At the DFT-PBEsol level, CuAu-ordered InGaP2 shows a lattice parameter a of 3.989 Å and a lattice constant c of 5.688 Å.
According to RPBE, Li_Zn (site 1 of 2) in Ag3Zn3Ga2 (Amm2) (1 out of 12) has a density of electronic states g(E) within roughly 0.4 eV on either side of the Fermi level of 0.253 states/eV per atom.
According to PET-MAD-S 1.6 (machine-learned potential), Ag6Cr2O8BrCl (P4mm) has a volume of 16 Å^3/atom.
At the DFT-PBE level, a SiC(10-10) slab (P63/mmc) (4.9 Å thick) shows a valence band maximum below the vacuum level of 5.8 eV. Measurements on SiC (cubic, F-43m) find an ionisation energy of 7 eV (photoemission threshold).
At the DFT-PBEsol level, P substituting for S in MgCdSSe (R3m) (1 in 7) shows a lattice parameter a of 4.191 Å, a lattice constant c of 20.09 Å, a mean dopant–neighbour distance over the 4 closest atoms of 2.528 Å and a change in cell volume per atom of 0.403 %.
At the PET-OMat-S (machine-learned potential) level, MgY2NiAg (Cmmm) shows an E_f of -0.4 eV per atom.
According to DFT-PBEsol, a C54 TiSi2(010) slab (8.2 Å thick) has a density of electronic states g(E) within roughly 0.2 eV on either side of the Fermi level of 0.530 states/eV per atom.
At the DFT-r2SCAN level, K6MgO4 (P63mc) shows a calculated max. energy gap near EF of 2.230 eV and a calculated energy gap between occupied and unoccupied states of 2.230 eV.
At the DFT-PBEsol level, an In5GaN6(10-10) slab (P31m) (15.6 Å thick) shows a specific surface energy of 1.5 J/m^2.
According to DFT-PBEsol, a ZrPtSi(001) slab (Pnma) (15.1 Å thick) has an average nearest-neighbor distance ⟨dNN⟩ of 2.554 Å, a z_max − z_min of the slab's atomic positions of 13.73 Å and a minimum nearest-neighbour distance of 2.410 Å.
According to DFT-PBE, the (100) face of stishovite (SiO2) (4.2 Å thick) has a CBM depth below vacuum of 4.3 eV. Measurements on SiO2 (amorphous) find an electron affinity of 0.9 eV (298 K).
According to AM05, a Ga3B2As4Sb(11-20) slab (R3m) (5.8 Å thick) (remark: doubtful: it includes the strain energy of another functional's geometry) has a specific surface energy of 0.4 J/m^2.
According to DFT-HSE06, a BaBiO2Cl(100) slab (Cmcm) (8.7 Å thick) has a CBM depth below vacuum of 2.8 eV.
At the r2SCAN+rVV10 level, a 2D slab of 10H-PbI2 (P3m1) (1L) shows a CBM depth below vacuum of 3.7 eV.
According to DFT (LDA), a PdCu3As2(001) slab (P-4m2) (5.9 Å thick) has a specific surface energy of 1.0 J/m^2.
According to DFT-r2SCAN, SnBiSbSe4 (R3m) has a calculated max. energy gap near EF of 0.283 eV and a calculated energy gap between occupied and unoccupied states of 0.283 eV.
At the DFT-PBEsol level, neutral V_Nb in a sheet of NbSe2 (niobium-rich, 36 atoms/cell) (remark: doubtful) shows a defect formation enthalpy ΔHf of 4.0 eV.
At the DFT-PBEsol level, a MgZnSe2(10-10) slab (P63mc) (10.6 Å thick) shows a valence band maximum below the vacuum level of 6.1 eV.
According to DFT (LDA), the (110) surface of AgCd (Pm-3m) (4.7 Å film) (remark: doubtful) has a density of electronic states g(E) within roughly 0.2 eV on either side of the Fermi level of 0.474 states/eV per atom.
At the DFT-r2SCAN level, F_O (site 3 of 10) in YScSiO5 (C2) (1 out of 20) shows a total magnetization of the cell of 1 μ_B and a largest single-site spin moment (m_max) of 0.271 μ_B.
According to BLYP, B_C (site 2 of 6) in ZrSiC2 (P3m1) (1 out of 24) (remark: doubtful: the moment doesn't fit the electron count, so bands are partly filled on this k-mesh) has a total magnetization of the cell of 0.750 μ_B and a largest single-site spin moment (m_max) of 0.129 μ_B.
According to DFT-PBEsol, a neutral Ru vacancy (site 2 of 2) in WMoRu6 (P-6m2) (24-atom cell, from the pure elements) has a defect formation enthalpy ΔHf of 3.0 eV.
According to RPBE, NaLi2Ga3S3Se3 (P31m) (remark: doubtful: it includes the strain energy of another functional's geometry) has an energy relative to the composition-weighted average of LiGaSSe and NaGaSSe in their P3m1 forms of 10.98 meV atom⁻¹.
At the PBE+D3(BJ) level, a 2D slab of CdGeI4 (Pm) (3 monolayers) shows a calculated lowest direct band-gap energy E_dir of 2.364 eV.
According to PET-MAD-S 1.6 (machine-learned potential), In4B2P3As3 (Cm) has a polycrystalline shear wave velocity of 2.824 km s⁻¹ and a θD from the mean sound velocity of 337.4 K.
According to DFT-PBE, AuAsO4 (C2/c) has a lattice parameter a of 8.077 Å, a b-axis length of 6.382 Å and a lattice constant c of 7.821 Å.
According to DFT-PBE, an alpha-cristobalite-like CO2(001) slab (12.7 Å thick) has a calculated electronic band gap of 5.6 eV.
At the PBEsol+U level, Ag_Mg in MgCr2O4 (I41/amd) (1 out of 4) (remark: doubtful) shows a total magnetization of the cell of 0.004 μ_B and a largest single-site spin moment (m_max) of 2.737 μ_B.
According to vdW-DF-cx, neutral O_i in rutile RuO2 (ruthenium-rich, 24 atoms/cell) (remark: doubtful: it includes the strain energy of another functional's geometry) has a defect formation enthalpy ΔHf of 4.2 eV.
At the DFT-PBEsol level, LiGaS2 (P-3m1) shows a hole conductivity effective mass (directional harmonic mean) of 0.517 mₑ, a Hill-averaged shear modulus GH of 35.30 GPa, an isotropic Young's modulus in the Voigt–Reuss–Hill (VRH) scheme of 89.52 GPa, an elastic stiffness coefficient c11 of 145.2 GPa and an elastic stiffness coefficient c12 of 55.40 GPa.
At the DFT-PBE level, neutral V_Se (site 3 of 6) in Cd3HgZn2Se6 (P3m1) (36 atoms per supercell) shows an average outward displacement of the defect's nearest neighbors of 0.071 Å and a largest atomic shift in the host crystal of 1.681 Å.
At the DFT-HSE06 level, a 2D slab of Au2SO4 (Fddd) (1L) shows a valence band maximum below the vacuum level of 6.5 eV.